Calculations on an N atom (bonded to 3 Ga at 1.84 to 1.87 Å; 2.0 Å from the defect's centre; 4.2 Å into the GaN from the interface at the Ga face (0001) of GaN) at a Ga vacancy (charge +2; spin moment 1 μB; 3.4 Å into the GaN from the interface at the Ga face (0001) of GaN) in a stack of Al2O3 layer on the (0001) surface of GaN with HSE06 ΔSCF (remark: atoms' shifts narrowly missed their lab check; one small model of the interface; the glass has partly ordered; the mean of any spin-split line; includes a wider rearrangement of the stack; atoms move off their sites; not converged with the cell's size) yield a defect-induced shift in the N 1s binding energy of the same atom of -1.33 eV.